First-principles data

[GGA-PBEsol] AgBiCl4, sheet, +2% uniaxial strain along a shortest lattice vector: electron affinity (EA) = 4.73 eV
[rSCAN] SnPtSe4, atomically thin sheet: electron affinity (EA) = 4.74 eV